Simulation summary

We ran HSE06 hybrid DFT on Al3GaSe6 in Cm and found that its enthalpy of formation is -0.9 eV/atom. We ran PET-MAD-S 1.6 (machine-learned potential) on In2Al in Fddd and found that its enthalpy of formation is 0.1 eV/atom. When MoSi7C8 in P3m1 is calculated with AM05 (remark: doubtful: it includes the strain energy of another functional's geometry), the enthalpy of formation is -0.1 eV/atom. We ran DFT-LDA on Ta₂VN₃ in R32, rhombohedral and found that its enthalpy of formation is -1.8 eV/atom. We ran GGA-PBEsol on Ta₃C₂ in R3̄m, rhombohedral and found that its enthalpy of formation is -0.7 eV/atom. We ran HSE06 hybrid DFT on Au₂GaSn₂ in Cmc2₁, orthorhombic (remark: doubtful: it includes the strain energy of another functional's geometry) and found that its enthalpy of formation is -0.1 eV/atom. When Bi₃InSb₂Te₉ in Cm, monoclinic is calculated with r2SCAN+D3(BJ), the enthalpy of formation is -0.2 eV/atom. We ran GGA-PBEsol on In₁₀N₂As₃PSb₄ in Pm, monoclinic and found that its enthalpy of formation is 0.1 eV/atom. When IrCuS₃ in C2/m, monoclinic is calculated with SevenNet-l3i5 (machine-learned potential), the enthalpy of formation is -0.3 eV/atom. We ran SevenNet-0+D3(BJ) (machine-learned potential) on Sr3In4O9 in R32 and found that its enthalpy of formation is -2.1 eV/atom. We ran r2SCAN meta-GGA on Hf2ZrPd4Si4 in Immm and found that its enthalpy of formation is -0.9 eV/atom. We ran GGA-PBEsol on SrYAu2Zn2 in P-3m1 and found that its enthalpy of formation is -0.6 eV/atom. When Ta₃W₂Mo₂ in P1̄, triclinic is calculated with vdW-DF-cx (remark: doubtful: it includes the strain energy of another functional's geometry), the enthalpy of formation is -0.1 eV/atom. When Mg12RhIn3 in P4/mmm is calculated with DFT-LDA (remark: doubtful: it includes the strain energy of another functional's geometry), the enthalpy of formation is -0.1 eV/atom. When Ti₈Cd₃Cu in C2/m, monoclinic is calculated with PET-MAD-S 1.6 (machine-learned potential), the enthalpy of formation is -0.1 eV/atom. We ran r2SCAN meta-GGA on LiPdH in P4/mmm, tetragonal and found that its enthalpy of formation is -0.4 eV/atom. When Ag2AsS3 in Imm2 is calculated with HSE06 hybrid DFT (remark: doubtful: it includes the strain energy of another functional's geometry), the enthalpy of formation is -0.1 eV/atom. When La3Y5Bi4As2Te2 in Cm is calculated with MACE-MPA-0 (machine-learned potential), the enthalpy of formation is -1.2 eV/atom. We ran HSE06 hybrid DFT on BaMnF₄ in Cmc2₁, orthorhombic (remark: not the ground state) and found that its enthalpy of formation is -3.5 eV/atom. We ran HSE06 hybrid DFT on Y₆Rh₂Al₅InGe₄ in Amm2, orthorhombic (remark: doubtful: it includes the strain energy of another functional's geometry) and found that its enthalpy of formation is -1.0 eV/atom. We ran PET-OMat-S (machine-learned potential) on an atomically thin sheet of WReSe₄ in Pmmn, orthorhombic (1-layer) (remark: doubtful: it includes the strain energy of another functional's geometry) and found that its enthalpy of formation is -0.3 eV/atom. When Cd₄SnGe₃As₈ in C2, monoclinic is calculated with vdW-DF-cx (remark: doubtful: it includes the strain energy of another functional's geometry), the enthalpy of formation is 0.0 eV/atom. When TiPdZnAl in F4̄3m, cubic is calculated with MS-PBEl (remark: doubtful: it includes the strain energy of another functional's geometry), the enthalpy of formation is -0.6 eV/atom. When Ni₄Cu₅ in I4/mmm, tetragonal is calculated with r2SCAN-L (remark: doubtful: it includes the strain energy of another functional's geometry), the enthalpy of formation is 0.0 eV/atom.